r2SCAN+rVV10 predicts that ordered PbTe0.5Se0.5 (R-3m) has a net spin moment of 0.00 Bohr magnetons per atom.
r2SCAN meta-GGA gives SrMg2Au4 (I4/mmm) a net spin moment of 0.00 Bohr magnetons per atom.
r2SCAN meta-GGA gives Sc3MgRh2 (P4/mmm) a net spin moment of 0.00 Bohr magnetons per atom.
r2SCAN+D4 predicts that alpha-Hg2MoO4 (C2/c) has a net spin moment of 0.00 Bohr magnetons per atom.
r2SCAN meta-GGA predicts that TlMnF3 (Pm-3m) has a net spin moment of 0.00 Bohr magnetons per atom.
r2SCAN meta-GGA gives Sc3Rh2Ga9 (Immm) a net spin moment of 0.00 Bohr magnetons per atom.
r2SCAN meta-GGA predicts that RbBa2IrO6 (P21/c) (remark: the magnetic order is undecided) has a net spin moment of 0.20 Bohr magnetons per atom.
PBE0 predicts that perovskite SmScO3 (remark: 4f moments left out) has a net spin moment of 0.00 Bohr magnetons per atom.
r2SCAN+rVV10 predicts that chalcopyrite CuGaSe2 (I-42d) has a net spin moment of 0.00 Bohr magnetons per atom.
r2SCAN+rVV10 gives Mg2Ga2SeS4 (P-3m1) a net spin moment of 0.00 Bohr magnetons per atom.
r2SCAN meta-GGA gives TiW2Ge6 (C222) a net spin moment of 0.00 Bohr magnetons per atom.
r2SCAN meta-GGA predicts that Sc4Zr3O12 (P-1) has a net spin moment of 0.00 Bohr magnetons per atom.